{"formula": "Ba2YCuS4", "sg": "C2/m", "xc": "r2SCAN meta-GGA", "formation enthalpy [eV/atom]": -2.0}
{"formula": "RbMg2Se2Br", "sg": "Pmc21", "xc": "r2SCANh", "formation enthalpy [eV/atom]": -1.6}
{"formula": "half-Heusler PdMnSb", "sg": "F-43m", "xc": "r2SCAN meta-GGA", "formation enthalpy [eV/atom]": -0.5}
{"formula": "Mg3B2O2", "sg": "R-3m", "xc": "DFT (PBE)", "formation enthalpy [eV/atom]": -1.5}
{"formula": "Zr2V3F15", "sg": "P2/m", "xc": "r2SCAN+U", "formation enthalpy [eV/atom]": -3.5}
{"formula": "orthorhombic Cu2BaSiP3", "sg": "Ama2", "xc": "r2SCAN meta-GGA", "formation enthalpy [eV/atom]": -0.6}
{"formula": "monoclinic TcWCl7", "sg": "C2/m", "xc": "r2SCAN+U+rVV10", "formation enthalpy [eV/atom]": -1.0}
{"formula": "monoclinic PdGeS", "sg": "Cc", "xc": "r2SCAN+rVV10", "formation enthalpy [eV/atom]": -0.5}